Simulation summary

| compound | symmetry | method | remark | formation energy [eV/atom] |
|---|---|---|---|---|
| WGa | Cmcm | DFT (LDA) | - | 0.19 |
| CaY2O4 | Cmcm | OFR2 | doubtful: it includes the strain energy of another functional's geometry | -3.45 |
| Ti₂S₃Te | P3m1, No. 156 | HSE06+D3(BJ) | - | -1.40 |
| CdHgZn₂S₄ | I4̄, No. 82 | DFT (LDA) | doubtful: it includes the strain energy of another functional's geometry | -0.67 |
| Ba₂ScAsS₃O₃ | Fmm2, No. 42 | rVV10 | doubtful: it includes the strain energy of another functional's geometry | -1.90 |
| YN₂ | C2/c, No. 15 | BLYP | - | -0.80 |
| AlTaO₄ | I4₁md, No. 109 | DFT (LDA) | doubtful: it includes the strain energy of another functional's geometry | -3.32 |
| MgPtPdSn | Pmmm, No. 47 | DFT (LDA) | - | -0.67 |
| CaAgGa3 | I-4m2 | DFT (LDA) | doubtful: it includes the strain energy of another functional's geometry | -0.41 |
| Cs₃Ag₃P₂ | R3̄m, No. 166 | DFT (PBEsol) | - | -0.33 |
| V₂Pt₃Zn | P4/mmm, No. 123 | r²SCAN+rVV10 | - | -0.62 |
| Cs₂Te₅ | C2/m, No. 12 | DFT (PBEsol) | - | -0.56 |
| AlSc₂Hf | P4/mmm, No. 123 | PET-MAD-S 1.6 (machine-learned potential) | - | -0.22 |
| HfNb2TaC4 | Pmmm | DFT (PBEsol) | - | -0.75 |
| Ti₅Cr | Cmmm, No. 65 | RPA@r²SCAN | - | 0.06 |
| Mg2SnS3O | Cm | DFT (r2SCAN) | - | -1.28 |